- antiparallel SnSe2 bilayer at the midpoint of the sliding path from AbC AcB to AbC BaC, notation starts at the bottom, capitals mark anions, subject to a perpendicular field D/ε0, positive when directed upward, structure kept fixed: r2SCAN+rVV10 (remark: not checked against measurements) stacking energy ΔE_stack relative to the AbC AcB registry (applied out-of-plane field -2 V/nm) 19.35 meV per unit cell, stacking energy ΔE_stack relative to the AbC AcB registry (applied out-of-plane field -1 V/nm) 19.48 meV per unit cell, stacking energy ΔE_stack relative to the AbC AcB registry (applied out-of-plane field -0.4 V/nm) 19.55 meV per unit cell, stacking energy ΔE_stack relative to the AbC AcB registry (applied out-of-plane field 0 V/nm) 19.60 meV per unit cell, stacking energy ΔE_stack relative to the AbC AcB registry (applied out-of-plane field 0.4 V/nm) 19.64 meV per unit cell, stacking energy ΔE_stack relative to the AbC AcB registry (applied out-of-plane field 1 V/nm) 19.71 meV per unit cell
- antiparallel ZrSe2 bilayer at the midpoint of the sliding path from AbC AcB to AbC BaC, notation starts at the bottom, capitals mark anions, subject to a perpendicular field D/ε0, positive when directed upward, structure kept fixed: r2SCAN+rVV10 (remark: not checked against measurements) stacking energy ΔE_stack relative to the AbC AcB registry (applied out-of-plane field -2 V/nm) 12.10 meV per unit cell, stacking energy ΔE_stack relative to the AbC AcB registry (applied out-of-plane field -1 V/nm) 12.61 meV per unit cell, stacking energy ΔE_stack relative to the AbC AcB registry (applied out-of-plane field -0.4 V/nm) 12.89 meV per unit cell, stacking energy ΔE_stack relative to the AbC AcB registry (applied out-of-plane field 0 V/nm) 13.07 meV per unit cell, stacking energy ΔE_stack relative to the AbC AcB registry (applied out-of-plane field 0.4 V/nm) 13.24 meV per unit cell, stacking energy ΔE_stack relative to the AbC AcB registry (applied out-of-plane field 1 V/nm) 13.49 meV per unit cell